First-principles data

When a self-standing TiO2(001) film of 7 cationic layers derived from the bulk brookite structure (pristine surface, indexed using lattice parameters 9.2, 5.4 and 5.1 Å) is calculated with r2SCAN on r2SCAN+rVV10 geometries (remark: not checked against measurements; these methods wrongly put other TiO2 phases below rutile), the ΔE vs. bulk rutile (P42/mnm) is 226.0 meV per cation and the energy of the parent bulk crystal relative to bulk rutile (P42/mnm) is -28.7 meV per cation.